Simulation summary

tetragonal SrPdIrGe$_{2}$ [I$\bar{4}$m2] was studied in DFT-HSE06, where its DOS near E$_{F}$ (about ±0.2 eV) equals 0.476 states/eV per atom.

Within r2SCAN+SOC, tetragonal IrRh$_{2}$Pt [I4/mmm] is found to have a DOS near E$_{F}$ (about ±0.2 eV) of 1.146 states/eV per atom and an avg. Fermi velocity v$_{F}$ of 4.060 10⁵ m/s.

triclinic InCdBiBr$_{5}$Cl [P1] was studied in DFT-HSE06, where its computed band gap equals 3.5 eV.

rhombohedral SrAlGaB$_{2}$O$_{7}$ [R3] was studied in DFT-HSE06, where its lowest zone-center optical phonon frequency (negative if imaginary) equals 31.47 cm-1.

Within DFT-HSE06, orthorhombic Co$_{2}$C [Pnnm] (ε_[100] = +2.4%, uniaxial) is found to have a computed band gap of 0.0 eV.

Within DFT-PBEsol, rhombohedral KIrS$_{2}$ [R3m] (ε_[0001] = +1.5%, uniaxial) is found to have a volume per atom of 20 A^3/atom.

Within optB88-vdW, rhombohedral Ba$_{2}$LaNbO$_{6}$ [R$\bar{3}$] is found to have a computed E$_{g}$ (direct) of 3.134 eV.

Within DFT (LDA), cubic LiMgPtSn [F$\bar{4}$3m] is found to have a formation energy per atom of -0.7 eV atom⁻¹.

Within BEEF-vdW, rhombohedral Sc$_{2}$NO [R$\bar{3}$m] is found to have a formation energy per atom of -2.5 eV atom⁻¹.

Within DFT-r2SCAN, tetragonal LuMn$_{2}$Si$_{2}$ [I4/mmm] is found to have a magnetization M of 0.9 μB per atom.

rhombohedral ordered Mg$_{0.2}$Zn$_{0.8}$S$_{0.8}$Se$_{0.2}$ [R3m] ((0001)-plane biaxial strain: +2%) was studied in DFT-HSE06, where its computed band gap equals 2.8 eV.

Hf2NbRu2Cu [P4mm] was studied in DFT-PBEsol, where its formation energy per atom equals -0.4 eV atom⁻¹.

Within EAM (force field), orthorhombic ZrPd$_{3}$Au$_{2}$ [Cmmm] ((001)-plane biaxial strain: -1%) is found to have a volume per atom of 17 A^3/atom.

Ba2InRh3O8 [R3m] was studied in DFT-PBEsol, where its c$_{44}$ equals 5.17 GPa, its highest Gamma-point phonon wavenumber of the calculated cell equals 584.5 cm-1 and its Poisson's ratio (Voigt–Reuss–Hill average) equals 0.412.

Within DFT-PBEsol, B2NP [P-4m2] (+1.6% biaxial strain in the (001) plane) is found to have an E(ε) − E(0) of 6.475 meV atom⁻¹ and an average in-plane normal stress (+ tensile, − compressive) of 7.554 GPa.

MgCu4Tl [F-43m] was studied in DFT-r2SCAN, where its computed band gap equals 0.0 eV.